Computed values

| formula | symmetry | system | method | result |
|---|---|---|---|---|
| antifluorite Na<sub>2</sub>Se | - | Br atom occupying a Se lattice site, in the growth limit that most favours this defect | r²SCAN+rVV10 with HSE06 band edges | midgap formation energy -0.72 eV |
| C<sub>34</sub>H<sub>28</sub>CaN<sub>2</sub>O<sub>8</sub>P<sub>2</sub> | C2, monoclinic | - | r²SCAN+rVV10 | E<sub>exf</sub> 13.5 meV/Å^2; energy per atom required to isolate a layer from the bulk 12 meV atom⁻¹; IE (monolayer) 6.21 eV; single-layer electron affinity 3.24 eV |
| SnTlPS<sub>4</sub> | Pna2<sub>1</sub>, orthorhombic | (010) surface, top layer Tl (out of TlPS), then S, S, PS (out of TlPS), Sn, S, S, Sn, TlPS, S, S, S, S, TlPS and Sn, from the bulk band edges | r²SCAN+rVV10 | CBM depth below vacuum 3.22 eV |
| MgSiP2 | Pna21 | (010) surface, ending in P over MgSi | DFT (r2SCAN) | calculated energy gap at the surface 1.81 eV |